Computed values

ordered Hf0.5Zr0.5O2 (Pc), aluminum dopant on a zirconium site adjacent to an yttrium dopant on a zirconium site, polar orthorhombic phase, Hf and Zr in alternate (001) planes, charge 0, atom: Y with 7 O at 2.19 to 2.37 Å, part of the defect | r2SCAN ΔSCF (remark: such values missed their lab check, which had only other elements) | Y 3d XPS chemical shift vs. Y on the Hf site (q = -1): 0.33 eV | initial-state term of ΔE_B(Y 3d) (reference: Y on the Hf site, defect charge -1): 0.31 eV | final-state component of the Y 3d CLS (vs. Y_Hf with q = -1): 0.02 eV
O-vacancy defect near the interface of an amorphous ZrO2 film on amorphous SiO2, distance to interface 2 = 4.1 Å, in a-SiO2, Si coordination number 2 | HSE06 (remark: one site in one model; not converged with the cell's size; this method missed its lab check) | trap energy E_T − E_V for the +2/0 transition, with respect to the a-ZrO2 valence band: 2.19 eV | CTL (+2/0) depth below the a-ZrO2 CBM: 2.87 eV | trap energy E_T − E_V for the +2/0 transition, with respect to the a-SiO2 valence band: 2.69 eV | CTL (+2/0) depth below the a-SiO2 CBM: 4.78 eV
TiSi (Pnma), randomly placed Si vacancies, 6.2 per 100 lattice sites, or 12% of the Si sites, begun with parallel moments | LDA on PBEsol geometries (remark: relaxed without spin) | average magnitude of the atomic magnetic moments: 0.00 μ_B | largest local magnetic moment magnitude: 0.00 μ_B
cubic calcium difluoride, lanthanum dopant on a calcium site adjacent to the hydrogen interstitial, charge 0, atom: Ca with 8 F at 2.34 to 2.42 Å, 2.7 Å from the defect | r²SCAN | ground-state Bader charge of Ca: 1.69 e | Bader charge difference Δq of Ca (defective minus pristine crystal): 0.00 e